Calculated properties

Crystal, Symmetry, System, Functional, Remark, Complex binding energy for N_{O}•••• + Si_{Hf}• -> (N_{O}–Si_{Hf})••••• (positive means attraction) [eV]
monoclinic HfO2, No. 14, Si–N complex (Si_{Hf}–N_{O}), PBE0, N_O–Si_Hf(+5) can rearrange into a lower defect, 2.00